Q: What does r²SCAN give for Ti4HgGaN2 (P-6m2)?
A: The interband ε2 (3 eV) is 13 and the interband ε2 (5 eV) is 12.

Q: What does r²SCAN give for tetragonal V₂MoRh (P4/mmm, tetragonal)?
A: The plasma frequency is 4.27 eV, the rms Fermi velocity is 3.28 ×10⁵ m/s, the resistivity times mean free path is 9.75 ×10⁻¹⁶ Ω m², the lowest plasma frequency is 4.26 eV, the highest plasma frequency is 4.28 eV and the resistivity times mean free path along best axis is 9.61 ×10⁻¹⁶ Ω m².

Q: What does r²SCAN give for recoil-free γ-ray resonance absorption by antimony-121 in monoclinic RuBiSb (P2₁/c, monoclinic)?
A: The isomer shift against InSb (Sb) is 0.05 mm/s, the quadrupole coupling (Sb) is 10.27 mm/s, the field gradient Vzz (Sb) is -23.4 ×10²¹ V/m² and the field gradient's asymmetry (Sb) is 0.41.

Task: estimate the r²SCAN+rVV10 result for rhombohedral NpI₂F (R3m, rhombohedral).
Answer: hole mass (in the ab plane) 15 m_e

Q: What does r²SCAN give for rhombohedral La₃Pt₈Bi (R3m, rhombohedral)?
A: The interband ε2 (3 eV) is 18 and the interband ε2 (5 eV) is 9.3.

Q: What does r²SCAN+U give for monoclinic CeEu₂TaO₆ (P2₁/c, monoclinic)?
A: The electron mass (along b) is 0.90 m_e, the electron mass (at 12° from [10−1]) is 1.5 m_e and the electron mass (at 23° from [101]) is 1.8 m_e.

Task: estimate the r²SCAN+rVV10 result for orthorhombic Sr₃GeS₄ (Pmmm, orthorhombic).
Answer: formation energy -1.85 eV/atom

Q: What does r²SCAN give for tetragonal Nb₅Pt₄Zn (P4/mmm, tetragonal)?
A: The formation energy is -0.59 eV/atom.

Q: What does r²SCAN give for monoclinic NiAg₂Au₈ (C2/m, monoclinic)?
A: The mean Bader charge (Ni) is 0.40 e, the mean Bader charge (Ag) is 0.26 e and the mean Bader charge (Au) is -0.12 e.

Task: estimate the r²SCAN+rVV10 result for monoclinic KSn(C₂O₄)F (P2₁/c, monoclinic).
Answer: hole density of states mass 4.6 m_e, effective density of valence states at 300 K 2.5e+20 per cm³ and distance to the next valence band 0.16 eV

Task: estimate the r²SCAN+rVV10 shifted to the HSE06 gap result for SrPd2F6 (C2/m).
Answer: refractive index at long wavelengths 1.81, electronic permittivity 3.28, refractive index at 589 nm 1.95, birefringence at long wavelengths 0.489, birefringence at 589 nm 0.713 and onset of direct absorption at 1 per μm 2.77 eV

Q: What does r²SCAN give for VNi4Zn3 (P4/mmm)?
A: The reflectance (450 nm) is 51 %, the reflectance (550 nm) is 60 %, the reflectance (633 nm) is 62 % and the reflectance (650 nm) is 63 %.

Task: estimate the r²SCAN result for tetragonal LaRhPF (P4/nmm, tetragonal).
Answer: states at the Fermi level per eV per atom of its element (La 5d) 0.26, states at the Fermi level per eV per atom of its element (La 4f) 0.072, states at the Fermi level per eV per atom of its element (Rh 4d) 0.40, states at the Fermi level per eV per atom of its element (P 3p) 0.19 and states at the Fermi level per eV per atom of its element (F 2p) 0.010

Q: What does r²SCAN give for Rh2Bi3 (R-3c)?
A: The absorption of a small sphere in water (400 to 700 nm) is 13 μm²/μm³ and the absorption of a small sphere in water (700 to 1350 nm) is 4.4 μm²/μm³.

Task: estimate the r²SCAN result for type-V clathrate elemental silicon.
Answer: electron density of states mass 1.7 m_e, effective density of conduction states at 300 K 5.6e+19 per cm³, distance to the next conduction band 0.00 eV, hole mass 1.2 m_e, hole density of states mass 2.3 m_e and effective density of valence states at 300 K 8.5e+19 per cm³
In experiments on Si (phase not stated), the hole mass is 0.16 m_e (lowest hole mass).

Task: estimate the r²SCAN result for orthorhombic Ce₃Pt₅Si (Imma, orthorhombic).
Answer: mean Bader basin volume (Ce) 18.7 Å³, mean Bader basin volume (Pt) 22.7 Å³ and mean Bader basin volume (Si) 10.7 Å³